First-principles data

Fe3Ni in P4/mmm, (100) surface by r²SCAN -> surface energy σ 2.37 J/m2
CaYTe2 in P4/nmm by isotropic Eliashberg theory in r2SCAN -> r2SCAN superconducting transition temperature from isotropic Eliashberg theory 2.0 K